First-principles data

detailed balance with unit sticking on r2SCAN+rVV10//rev-vdW-DF2 run on CH₃CH₂CH₂CH₃ adsorbed on the Al/Ni-terminated NiAl(110) surface (remark: the same calculation in rev-vdW-DF2 missed its lab check on binding energies) finished: log10 of the rate constant for desorption in s⁻¹ at 200 °C = 11.9, log10 of the rate constant for desorption in s⁻¹ at 300 °C = 12.5, log10 of the rate constant for desorption in s⁻¹ at 400 °C = 12.8
detailed balance with unit sticking on RPBE//rev-vdW-DF2 run on H₂O–ScSi(010) adsorption system (scandium/silicon surface termination, Miller indices in the c < a < b setting) (remark: the same calculation in rev-vdW-DF2 missed its lab check on binding energies) finished: log10 of the rate constant for desorption in s⁻¹ at 200 °C = 10.2, log10 of the rate constant for desorption in s⁻¹ at 300 °C = 10.9, log10 of the rate constant for desorption in s⁻¹ at 400 °C = 11.5
detailed balance with unit sticking on optB88-vdW//rev-vdW-DF2 run on NH₃/HfSi(210) (Si termination, lattice parameters b < c < a) (remark: the same calculation in rev-vdW-DF2 missed its lab check on binding energies) finished: log10 of the rate constant for desorption in s⁻¹ at 200 °C = 2.1, log10 of the rate constant for desorption in s⁻¹ at 300 °C = 4.3, log10 of the rate constant for desorption in s⁻¹ at 400 °C = 5.9
detailed balance with unit sticking on r2SCAN+rVV10//rev-vdW-DF2 run on cyclo[CH(SiH3)CHCHCHCH] adsorbed on Si-terminated C49-TiSi2(021) (axes a < c < b) (remark: the same calculation in rev-vdW-DF2 missed its lab check on binding energies) finished: log10 of the rate constant for desorption in s⁻¹ at 200 °C = -0.5, log10 of the rate constant for desorption in s⁻¹ at 300 °C = 3.2, log10 of the rate constant for desorption in s⁻¹ at 400 °C = 5.8